Calculated properties

NbOBr2 (space group #5), at 600 kelvin / r2SCAN+rVV10 / phonon frequency at which cumulative κ_lat reaches 50% of the total 64 1/cm / phonon frequency at which cumulative κ_lat reaches 90% of the total 657 1/cm
TiGe2O6 (space group C2/c), at 300 K / r²SCAN / phonon frequency at which cumulative κ_lat reaches 50% of the total 79 1/cm / phonon frequency at which cumulative κ_lat reaches 90% of the total 261 1/cm
Sr5Cr2N6 (space group #15), at 300 kelvin / r²SCAN / phonon frequency at which cumulative κ_lat reaches 50% of the total 60 1/cm / phonon frequency at which cumulative κ_lat reaches 90% of the total 187 1/cm
CaSnSe3 (space group #148), at 300 kelvin / r2SCAN+rVV10 / phonon frequency at which cumulative κ_lat reaches 50% of the total 35 1/cm / phonon frequency at which cumulative κ_lat reaches 90% of the total 109 1/cm
CuIn2S4 (space group #82), at 300 kelvin / r²SCAN / phonon frequency at which cumulative κ_lat reaches 50% of the total 36 1/cm / phonon frequency at which cumulative κ_lat reaches 90% of the total 63 1/cm
TbBS3 (space group #33), at 300 kelvin / r²SCAN / phonon frequency at which cumulative κ_lat reaches 50% of the total 42 1/cm / phonon frequency at which cumulative κ_lat reaches 90% of the total 80 1/cm
K2NiF4-type Ca2SiO4 (space group #139), at 600 kelvin / r²SCAN / phonon frequency at which cumulative κ_lat reaches 50% of the total 139 1/cm / phonon frequency at which cumulative κ_lat reaches 90% of the total 504 1/cm
SrTa2O6 (space group #12), at 300 kelvin / r²SCAN / phonon frequency at which cumulative κ_lat reaches 50% of the total 56 1/cm / phonon frequency at which cumulative κ_lat reaches 90% of the total 238 1/cm
GdMoO4F (space group P21/c), at 300 K / r²SCAN / phonon frequency at which cumulative κ_lat reaches 50% of the total 43 1/cm / phonon frequency at which cumulative κ_lat reaches 90% of the total 288 1/cm
Pt2Al (space group #62), at 600 kelvin / r²SCAN / phonon frequency at which cumulative κ_lat reaches 50% of the total 48 1/cm / phonon frequency at which cumulative κ_lat reaches 90% of the total 124 1/cm
Zn2CoWO6 (space group R3), at 300 K / r2SCAN+U / phonon frequency at which cumulative κ_lat reaches 50% of the total 56 1/cm / phonon frequency at which cumulative κ_lat reaches 90% of the total 250 1/cm
Rb4MgCdPb2 (space group #12), at 300 kelvin / r²SCAN / phonon frequency at which cumulative κ_lat reaches 50% of the total 21 1/cm / phonon frequency at which cumulative κ_lat reaches 90% of the total 51 1/cm
half-Heusler TaFeSb, at 600 kelvin / r²SCAN / phonon frequency at which cumulative κ_lat reaches 50% of the total 95 1/cm / phonon frequency at which cumulative κ_lat reaches 90% of the total 171 1/cm
ZnMnF6 (space group #148), at 600 kelvin / r2SCAN+U / phonon frequency at which cumulative κ_lat reaches 50% of the total 61 1/cm / phonon frequency at which cumulative κ_lat reaches 90% of the total 188 1/cm
Li2ZnGeS4 (space group #7), at 300 kelvin / r²SCAN / phonon frequency at which cumulative κ_lat reaches 50% of the total 46 1/cm / phonon frequency at which cumulative κ_lat reaches 90% of the total 81 1/cm
Cr4OF11 (space group #5), at 300 kelvin / r2SCAN+U / phonon frequency at which cumulative κ_lat reaches 50% of the total 80 1/cm / phonon frequency at which cumulative κ_lat reaches 90% of the total 188 1/cm
TiMnRhGe (space group #216), at 600 kelvin / r²SCAN / phonon frequency at which cumulative κ_lat reaches 50% of the total 117 1/cm / phonon frequency at which cumulative κ_lat reaches 90% of the total 243 1/cm
Y3VO6 (space group R-3), at 600 K / r2SCAN+U / phonon frequency at which cumulative κ_lat reaches 50% of the total 71 1/cm / phonon frequency at which cumulative κ_lat reaches 90% of the total 201 1/cm
GaZrSbO6 (space group #102), at 300 kelvin / r²SCAN / phonon frequency at which cumulative κ_lat reaches 50% of the total 79 1/cm / phonon frequency at which cumulative κ_lat reaches 90% of the total 221 1/cm
Al2Se2S (space group #109), at 600 kelvin / r2SCAN+rVV10 / phonon frequency at which cumulative κ_lat reaches 50% of the total 33 1/cm / phonon frequency at which cumulative κ_lat reaches 90% of the total 121 1/cm
SrCa8As6 (space group #148), at 600 kelvin / r2SCAN+rVV10 / phonon frequency at which cumulative κ_lat reaches 50% of the total 42 1/cm / phonon frequency at which cumulative κ_lat reaches 90% of the total 110 1/cm
NaLiNb2O4 (space group P-3m1), at 600 K / r²SCAN / phonon frequency at which cumulative κ_lat reaches 50% of the total 169 1/cm / phonon frequency at which cumulative κ_lat reaches 90% of the total 297 1/cm
TaRuAs (space group #216), at 300 kelvin / r²SCAN / phonon frequency at which cumulative κ_lat reaches 50% of the total 82 1/cm / phonon frequency at which cumulative κ_lat reaches 90% of the total 170 1/cm
Mg2Ga2Se4S (space group #164), at 600 kelvin / r2SCAN+rVV10 / phonon frequency at which cumulative κ_lat reaches 50% of the total 54 1/cm / phonon frequency at which cumulative κ_lat reaches 90% of the total 108 1/cm